Simulation summary

Crystal & Theory & Remark & Effective work function of the metal on the dielectric [eV] & Work function of the metal surface exposed by separating the interface [eV] & Unrelaxed W_ad [J/m2] \\
\hline
a-SiO2 covered by BeY & DFT-r2SCAN & a learned potential made the glass & 3.27 & 2.94 & 3.19 \\